Computed values

HSE06 predicts that Bi2Hg3Te6 in P31m has a theoretical least direct gap of 1.38 eV.
HSE06 gives TiSi2O6 in Fdd2 a theoretical least direct gap of 6.35 eV.
r2SCAN gives ordered SrTe0.2S0.8 in I4/mmm a theoretical least direct gap of 2.32 eV.
PBE gives NaAlTe2 in I4/mcm a theoretical least direct gap of 1.30 eV.
HSE06 predicts that SnRuTe in Pmn2_1 has a theoretical least direct gap of 0.96 eV.
HSE06 gives Li2ZnB2O5 in P1 a theoretical least direct gap of 6.25 eV and a density of 3.18 g/cm³.
HSE06 gives SeBr in R-3 a theoretical least direct gap of 2.19 eV.
HSE06 gives Cu3PSe3S in Pmn2_1 a theoretical least direct gap of 1.43 eV.
HSE06 predicts that Cs2AuSbCl6 in Fm-3m has a theoretical least direct gap of 2.28 eV.
PBE predicts that CsCuWSe4 in I-4 has a theoretical least direct gap of 1.69 eV.
PBE gives Li2EuTe2 in P-3m1 a theoretical least direct gap of 0.37 eV.
HSE06 gives TlAu2I3 in P-421m a theoretical least direct gap of 1.76 eV.